Calculated properties

| Compound | Symmetry | Case | Functional | Calculated VBM–CBM gap [eV] |
|---|---|---|---|---|
| Ca3Ge0.762Sn0.238O | Pm-3m | random alloy | DFT-HSE06 | 0.45 |
| CdSn0.9Si0.1P2 | I-42d | random alloy | DFT-HSE06 | 1.32 |